Computed values

the gas-phase protolysis WH2Cp2 + PH3 → WH(PH2)Cp2 + H2 / ωB97M-V//ωB97X-D3(BJ) (remark: this method missed its lab check on transition metals' reaction enthalpies) / enthalpy of reaction at 298 K 2.8 kJ/mol / ΔG_rxn (100 °C, 1 bar) 12.9 kJ/mol / ΔG_rxn (200 °C, 1 bar) 15.3 kJ/mol / ΔG_rxn (300 °C, 1 bar) 17.4 kJ/mol / ΔG_rxn (400 °C, 1 bar) 19.3 kJ/mol